Computed values

- W (110), bare, WF6 adsorbed on a full inhibitor layer of butanethiol (bound by BuSH → C4H9S* + ½ H2; 6.1 per nm²), in-plane cell area 1.48 nm²: optB88-vdW//r2SCAN+rVV10 (remark: not checked against measurements; the adsorbed precursor is ionized, so this holds only at about one per cell) molecular adsorption energy (negative if bound) -0.94 eV
- amorphous HfO₂ with 6.7 OH/nm², diethylzinc adsorbed on a full inhibitor layer of butanethiol (bound by BuSH + OH* → C4H9S* + H2O; 3.3 per nm²), less one molecule per cell,, in-plane cell area 1.19 nm²: optB88-vdW//r2SCAN+rVV10 (remark: not checked against measurements; one patch of a glass that a learned potential made) molecular adsorption energy (negative if bound) -0.79 eV
- pristine (100) surface of TiN, MoO2Cl2 adsorbed on a full inhibitor layer of 2,2,6,6-tetramethyl-3,5-heptanedione (enol) (bound by Hthd → C11H19O2* + ½ H2; 1.7 per nm²), less one molecule per cell,, in-plane cell area 1.78 nm²: r2SCAN+rVV10 (remark: not checked against measurements; its electronic state is in doubt) molecular adsorption energy (negative if bound) -4.82 eV
- OCH₃-functionalized α-cristobalite SiO₂(101) (4.9 groups nm⁻²), RuO4 adsorbed, in-plane cell area 1.63 nm²: r2SCAN+rVV10 (remark: not checked against measurements) molecular adsorption energy (negative if bound) -0.51 eV
- Al₂O₃ (amorphous, 7.2 surface F per nm²), tetrakis(dimethylamido)hafnium adsorbed on a full inhibitor layer of aniline (bound by aniline → aniline*; 0.9 per nm²), in-plane cell area 1.11 nm²: optB88-vdW//r2SCAN+rVV10 (remark: not checked against measurements; one patch of a glass that a learned potential made; the slab has a lower form) molecular adsorption energy (negative if bound) -1.68 eV
- Cu (111), bare, tricarbonyl(trimethylenemethane)ruthenium adsorbed on a full inhibitor layer of thiophene (bound by thiophene → C4H3S* + ½ H2; 4.7 per nm²), less one molecule per cell,, in-plane cell area 1.48 nm²: rev-vdW-DF2//r2SCAN+rVV10 (remark: not checked against measurements; the inhibitors move aside, over an unknown barrier) molecular adsorption energy (negative if bound) -0.56 eV
- Ru (0001), bare, RuO4 adsorbed on a full inhibitor layer of benzaldehyde (bound by benzaldehyde → C7H5O* + ½ H2; 2.5 per nm²), in-plane cell area 1.57 nm²: rev-vdW-DF2//r2SCAN+rVV10 (remark: not checked against measurements) molecular adsorption energy (negative if bound) -1.42 eV
- amorphous Si₃N₄ surface with 4.3 F atoms and 4.3 NH groups per nm², tricarbonyl(2,3-dimethylbutadiene)ruthenium adsorbed, in-plane cell area 1.16 nm²: ωB97M-V//r2SCAN+rVV10 (remark: not checked against measurements; one patch of a glass that a learned potential made; the slab has a lower form) molecular adsorption energy (negative if bound) -0.88 eV
- amorphous MoO₃, OH coverage 4.1 nm⁻² (native MoOx model), MoCl5 adsorbed on a full inhibitor layer of pyridine (bound by pyridine → C5H4N* + H*; 2.0 per nm²), less one molecule per cell,, in-plane cell area 1.46 nm²: HSE06-D3(BJ)//r2SCAN+rVV10 (remark: not checked against measurements; its electronic state is in doubt; one patch of a glass that a learned potential made) molecular adsorption energy (negative if bound) -1.92 eV
- hydroxylated monoclinic ZrO₂(1̄11) with 4.5 bridging OH nm⁻², HfCl4 adsorbed on a full inhibitor layer of acetic acid (bound by AcOH + OH* → C2H3O2* + H2O; 4.5 per nm²), less one molecule per cell,, in-plane cell area 1.33 nm²: rev-vdW-DF2//r2SCAN+rVV10 (remark: not checked against measurements) molecular adsorption energy (negative if bound) -1.85 eV